When the copper cadmium aluminum selenide CuCdAlSe₃ (Cm) is calculated with B3LYP, the calculated band gap is 1.7 eV.
We ran B3LYP on HgCl2 (Pnma) and found that its calculated band gap is 4.6 eV. In experiments on HgCl2 (Pnma), the band gap is 4.4 eV.
When Rb₂SiH₆ (Fm3̄m) (biaxially strained by -3% in the (111) plane, cell otherwise fixed) is calculated with mTASK, the calculated band gap is 6.9 eV.
When KRb3Li4Te4 (Fmm2) is calculated with evGW0@r2SCAN, the calculated band gap is 3.9 eV.